Task: estimate the LAK on r2SCAN geometries result for an O atom (bonded to 1 In, 2 Ga and 1 Zn; 2.83 Å from the defect) at an O vacancy holding one H (charge -1; as H on metal; the missing O was bonded to 2 In and 1 Ga; nearest metals Zn at 1.5 Å, In at 1.9 Å, Zn at 2.1 Å, Zn at 2.6 Å and Ga at 3.0 Å) in amorphous InGaZnO4 (cooled at 270 K/ps) (remark: such values missed their lab check; a learned potential made the glass; metals trap two of the electrons, and in HSE06 such forms are almost never as stable as charge +1; includes a lasting rearrangement of the glass).
Answer: ¹⁷O quadrupole coupling C_Q (eQV_zz/h) -2.94 MHz